Q: What does r2SCAN give for a Ga atom (bonded to 5 O at 1.87 to 1.97 Å) in amorphous phase of In-Ga-Zn-O with 3:1:2 cation stoichiometry (quenched, defect-free, sample ID 6) (remark: such values missed their lab check; a learned potential made the glass)?
A: The ⁷¹Ga C_Q is 5.5 MHz and the asymmetry η_Q of the quadrupole coupling tensor is 0.24.

Q: What does PBE0-D3(BJ)//ωB97X-D3(BJ) give for the gas-phase dissociative electron attachment e⁻ + SiH(NMe2) → Si(NMe2)⁻ + H (remark: not checked against measurements; a ground state's spin is unsure)?
A: The minimum energy thermochemically required for the reaction at 0 K is 2.81 eV.

Q: What does rev-vdW-DF2 give for Ta(N(CH3)2)5 adsorbed on N-terminated ε-TaN(10-11) (remark: this method missed its lab check on binding energies; some starts fell apart, so it may be short-lived)?
A: The harmonic Gibbs free energy of adsorption at 10 Pa and 200 °C is -0.75 eV, the harmonic Gibbs free energy of adsorption at 10 Pa and 300 °C is -0.36 eV and the harmonic Gibbs free energy of adsorption at 10 Pa and 400 °C is 0.03 eV.

Task: estimate the r2SCAN on r2SCAN+rVV10 geometries result for a surface Si atom (bonded to 3 N, and to P of the adsorbate; 0.1 Å below the adsorbate-free surface's top heavy atom) beside reacted PH3 (split into PH2 (on Si) and H (on N)) on adsorbate-free β-Si3N4(0001) (adsorbed at a surface density of 0.67 × 10¹⁴ per cm²) (remark: the surface is metastable, as it has a lower form; other products may be lower).
Answer: ground-state partial charge on Si from Bader analysis 2.82 e and Bader charge on core-ionised Si, counting the hole's positive charge 2.19 e

Q: What does PBEsol give for the band of the antisymmetric C-H stretch of CH3 bonded to C (2 modes per cell) at the reacting site after the step O-H* + Si(nPr)Cl3 → O-Si(nPr)Cl2* + HCl on Q³ α-cristobalite SiO2(101) surface (4.9 SiOH nm⁻²) (supercell cross-section 1.6 nm²) (remark: such values missed their lab check in r2SCAN+rVV10; the product may have lower forms)?
A: The intensity-weighted mean harmonic frequency is 3028 cm^-1.

Q: What does rev-vdW-DF2 give for CHNH2(ads) → CHNH(ads) + H(ads) on the Pt(111) surface?
A: The d_TS(N-H), breaking bond is 1.49 Å, the TS imaginary mode frequency with a frozen slab (absolute value) is 1124 cm^-1, the Bader charge on the adsorbate in the transition state (net) is 0.03 e and the zero-point vibrational energy correction to the forward reaction barrier is -0.23 eV.

Task: estimate the PBE0-D3(BJ)//ωB97X-D3(BJ) result for gaseous TeH(vinyl) (name: hydrido(vinyl)tellurium) (remark: not checked against measurements).
Answer: IP_vert 8.25 eV and AIE 8.09 eV

Task: estimate the RPBE//rev-vdW-DF2 result for chain-C6 adsorbed on Ru(10-15) (chain-C6: a chain of bare carbon atoms) (remark: the same calculation in rev-vdW-DF2 missed its lab check).
Answer: reaction energy of formation from gaseous CH4 and gaseous H2 9.87 eV

Q: What does binary-encounter-Bethe (BEB) theory on Hartree-Fock orbitals with an ωB97M-V threshold give for gaseous CoBr(CO)2 (name: bromodicarbonylcobalt) (remark: not checked against measurements; Hartree-Fock's electronic state may differ from DFT's)?
A: The electron-impact ionisation rate coefficient for Maxwellian electrons at kT = 2 eV is 3.5e-16 m³/s, the electron-impact ionisation rate coefficient for Maxwellian electrons at kT = 3 eV is 2.6e-15 m³/s, the electron-impact ionisation rate coefficient for Maxwellian electrons at kT = 5 eV is 1.6e-14 m³/s and the electron-impact ionisation rate coefficient for Maxwellian electrons at kT = 10 eV is 7.7e-14 m³/s.

Q: What does rev-vdW-DF2 give for the band of the Ge-H stretch of GeH bonded to three Si (one mode per cell) at the reacting site after the step SiH2Cl2(g) → SiHCl2* + H* (at neighbouring atoms of two dimers in one row (bare Ge and bare Ge)) on clean Si(001)-2×1 (2.4 nm² cell) (remark: not checked against measurements; the product may have lower forms)?
A: The integrated IR absorption intensity per cell, polarised along the surface normal is 15 km/mol.

Task: estimate the transition-state theory on rev-vdW-DF2//r2SCAN+rVV10 result for the reaction C6H6N* + H2 → aniline + H* at a full inhibitor layer of aniline (bound by aniline + OH* → C6H6N* + H2O; 4.2 per nm²) on a-HfO2 slab with 6.7 surface OH per nm² (lateral cell area 1.19 nm², under 10 Pa of gas) (remark: r2SCAN+rVV10 missed its lab check on layers' densities and losses; a lower path may exist; one patch of a glass that a learned potential made; the loss may only thin the layer).
Answer: log10(r_net / s⁻¹) per site at 150 °C, competing reactions neglected -10.1, log10(r_net / s⁻¹) per site at 250 °C, competing reactions neglected -7.7, log10(r_net / s⁻¹) per site at 350 °C, competing reactions neglected -6.1 and log10(r_net / s⁻¹) per site at 450 °C, competing reactions neglected -4.9

Task: estimate the optB88-vdW//r2SCAN+rVV10 result for the reaction O-H* + Ru(PhEt)(Et-chd) → O-Ru(PhEt)(Et-chd·H)* (Ru(PhEt)(Et-chd) = (1-ethyl-1,4-cyclohexadiene)(ethylbenzene)ruthenium) on hydroxylated monoclinic ZrO2(-111), with 4.5 bridging OH per nm² (1.33 nm² cell) (remark: not checked against measurements).
Answer: ΔE, separated reactants → adsorbed products -0.48 eV

Q: What does rev-vdW-DF2 give for CH3CH2O(ads) → CH3CHO(ads) + H(ads) on the Rh(111) surface (remark: not checked against measurements)?
A: The reaction energy with each species adsorbed separately is -0.16 eV.

Task: estimate the transition-state theory on optB88-vdW//r2SCAN+rVV10 result for tetrakis(dimethylamido)molybdenum adsorbed on a full inhibitor layer of (dimethylamino)trimethylsilane (bound by SiMe3(NMe2) → SiC5H14N* + ½ H2; 2.0 per nm²), less one molecule per cell, on bare Mo(110) (1.54 nm² cell, gas at 10 Pa) (remark: not checked against measurements; with estimated vibrations).
Answer: log10(equilibrium coverage) of the molecularly adsorbed species at 250 °C, as a fraction of sites and with reactions neglected 0.0

Q: What does B2GP-PLYP-D3(BJ)//ωB97X-D3(BJ) give for F⁻ production by DEA to gas-phase CF3CHF with CF3CH as the neutral fragment (parent molecule: 1,2,2,2-tetrafluoroethyl radical) (remark: not checked against measurements)?
A: The minimum energy thermochemically required for the reaction at 0 K is 1.76 eV.

Task: estimate the r2SCAN on HSE06 geometries result for the complex formed by a C substitutional on N and a N vacancy defect (C(N)–v(N)) in wurtzite aluminum nitride (space group P6_3mc) (charge -1, spin 1/2, about Cs symmetry, nucleus: Al with 3 N at 1.90 to 1.95 Å, with the most spin, mean of 2 alike).
Answer: quadrupole coupling constant C_Q(²⁷Al) 5.71 MHz and N↑ − N↓ in the atom's Voronoi cell 0.165 electrons

Task: estimate the optB88-vdW//rev-vdW-DF2 result for Ir(CH2CHCH2)3 on Al/Ir-terminated IrAl(110) (remark: the same calculation in rev-vdW-DF2 missed its lab check on binding energies).
Answer: harmonic Gibbs free energy of adsorption at 10 Pa and 200 °C 0.64 eV, harmonic Gibbs free energy of adsorption at 10 Pa and 300 °C 0.93 eV and harmonic Gibbs free energy of adsorption at 10 Pa and 400 °C 1.22 eV

Task: estimate the HSE06 on r2SCAN geometries result for an In atom (bonded to 6 O at 2.08 to 2.28 Å) in InGaZnO4 in a low-density amorphous state at 5.53 g/cm³ (quenched, defect-free, sample ID 2) (remark: such values missed their lab check, which had only other elements; a learned potential made the glass; the sign means little, as η is near 1).
Answer: nuclear quadrupole interaction constant C_Q(¹¹⁵In) -165 MHz

Task: estimate the PBE0-D3(BJ) on r2SCAN+rVV10 geometries result for the reaction Ge-O + H2 → Ge-H + H-O of one molecule with one Ge-O bond in amorphous GeO2 (at one 1.77 Å bond picked for a low transition state and for a low product, with the attacked Ge bonded to 4 O, and the leaving O to 2 Ge at an angle of 114° to the bond) (remark: barely checked against measurements; a learned potential made the glass; probably about 0.2 eV too low, to judge by coupled cluster on molecules; reducing the cations instead may be far more favourable).
Answer: reaction barrier measured from the free molecule and the empty glass 1.44 eV and barrier to reaction from the molecule's energetically most favourable state beside the bond 1.26 eV

Q: What does scalar-relativistic r2SCAN give for an isolated neutral Cl–Rh atom pair (most stable electronic state found within the spin-unrestricted approach)?
A: The net unpaired electron count at an internuclear distance of 0.6 Å is 0.00, the net unpaired electron count at an internuclear distance of 0.7 Å is 0.00, the net unpaired electron count at an internuclear distance of 0.8 Å is 0.00, the net unpaired electron count at an internuclear distance of 0.9 Å is 0.00, the net unpaired electron count at an internuclear distance of 1 Å is 2 and the net unpaired electron count at an internuclear distance of 1.1 Å is 2.

Task: estimate the HSE06+rVV10 on r2SCAN+rVV10 geometries result for Ru/GaS monolayer with one upper-face S monovacancy (one Ru atom, no substrate) (remark: not checked against measurements; the highest hop lies on one face, not in the crossing; leaving the opening costs more).
Answer: through-sheet diffusion barrier from the deepest site 5.35 eV

Task: estimate the ωB97M(2)//PBE0-D3(BJ) result for the gas-phase reaction IrO2 → Ir + O2 (remark: not checked against measurements; spin-orbit coupling is treated only roughly).
Answer: reaction enthalpy at 298 K 516.1 kJ mol⁻¹

Q: What does optB88-vdW//rev-vdW-DF2 give for Ta(CH3CH(CH2)CH3)I4 adsorbed on Al-terminated Al3Ta(110) (remark: the same calculation in rev-vdW-DF2 missed its lab check; some starts fell apart, so it may be short-lived)?
A: The formation energy relative to Ta(s), CH4(g), HI(g) and H2(g) is -2.74 eV.

Task: estimate the r2SCAN result for an O vacancy holding one H in amorphous In2O3 (charge -1, with H bonded to In at 1.76 Å, and 2.52 Å from the nearest O) (remark: a learned potential made the glass; this method's wavenumbers just missed their lab check).
Answer: ω_max of H (harmonic) 1639 cm^-1 and Bader charge on H -0.40 e

Task: estimate the PBEsol ΔSCF on r2SCAN+rVV10 geometries result for a surface O atom (bonded to H and Ga, and to Hf of the adsorbate; donating an H bond to O; level with the adsorbate-free surface's top heavy atom; one of 3 alike) beside the adsorbed product of the step O-H* + HfCl4 → O-HfCl3* + HCl on GaN(0001) with H2O adsorbed on a quarter of the first-layer Ga atoms and OH on all the others (adsorbed at a surface density of 0.95 × 10¹⁴ per cm²) (remark: its lab check passed, but had no case like this; the slab has an unscreened polarization field; the surface is metastable, as it has a lower form; the slab's own field lowers the top's lines by roughly 0.2 eV against the substrate's; the product may have lower forms).
Answer: O 1s core ionization energy (relative to the vacuum level of the surface with no adsorbate, calibrated using one experimental peak) 536.73 eV

Task: estimate the scalar-relativistic r2SCAN result for an isolated neutral He–Ar atom pair (lowest electronic state found, positive when Ar carries the partial positive charge).
Answer: μ at 0.6 Å separation 1.49 D, μ at 0.7 Å separation 1.14 D, μ at 0.8 Å separation 0.65 D, μ at 0.9 Å separation -1.49 D, μ at 1 Å separation -1.69 D and μ at 1.1 Å separation -1.27 D

Q: What does r2SCAN+rVV10//rev-vdW-DF2 give for PtCp adsorbed on Si-terminated PtSi(011) (axes b < a < c) (remark: the same calculation in rev-vdW-DF2 missed its lab check)?
A: The E_form (ref. Pt(s), CH4(g), H2(g)) is 5.32 eV.

Task: estimate the r2SCAN result for Ar trapped at a vacancy of Al in Al3Sc (space group Pm-3m) (Ar next to 4 Sc and 8 Al, including the vacancy's formation, Ar taken from Ar gas, removed Al referred to the pure element) (remark: not checked against measurements).
Answer: solution energy without ZPE correction 5.81 eV and E_sol (with ZPE) 5.84 eV

Task: estimate the LAK on r2SCAN geometries result for a Ga atom (bonded to 4 O; 3.88 Å from the defect) at interstitial H (charge -1; as H on metal; nearest metals Zn at 1.7 Å, In at 1.8 Å, Ga at 2.8 Å, In at 3.2 Å and Zn at 3.2 Å) in amorphous phase of In-Ga-Zn-O with 1:3:2 cation stoichiometry (remark: such values missed their lab check; a learned potential made the glass; the structure isn't a minimum in HSE06; usually not the lowest form at this charge).
Answer: ⁷¹Ga C_Q 17.3 MHz

Task: estimate the r2SCAN result for an O atom (bonded to 4 Ga; to 3 Ga without the defect; 3.76 Å from the defect) at interstitial H (charge -1; as a hydroxyl; nearest metals Ga at 2.2 Å, Ga at 2.7 Å, Ga at 3.0 Å, Ga at 3.2 Å and Ga at 3.3 Å) in amorphous Ga2O3 (remark: not checked against measurements; a learned potential made the glass; metals trap two of the electrons, and in HSE06 such forms are almost never as stable as charge +1; includes a lasting rearrangement of the glass; without the cell's charged background, about 0.2 eV higher per unit of positive charge; with the core hole its sign may differ).
Answer: O 1s XPS binding energy shift (initial-state approximation) referenced to the mean of all O sites in the defect-free film -0.51 eV and initial-state oxygen 1s core-electron binding energy minus that of the same atom without the defect -0.09 eV

Q: What does LDA give for the 16-formula-unit anatase TiO2 cell containing 1 Sr_Ti and 1 oxygen vacancy (V_O) (most stable configuration found, fully relaxed, Pm symmetry, ideal anatase axes, a ≤ b) (remark: not checked against measurements)?
A: The cell parameter a is 3.722 Å, the b-axis length is 3.751 Å, the c is 9.944 Å, the V per formula unit is 34.71 Å³ and the max. cell-angle deviation from 90° is 0.3 °.

Q: What does PBE0-D3(BJ)//ωB97X-D3(BJ) give for the protolytic elimination of HCl from RhCl(CO)2 + N2H4 to form Rh(NH2NH)(CO)2 in the gas phase (remark: the same calculation in ωB97M-V missed its lab check on activation energies)?
A: The relative enthalpy ΔH of the singlet TS in step 1 of 2 at 298 K (separated reactants as zero) is -59.1 kJ mol⁻¹.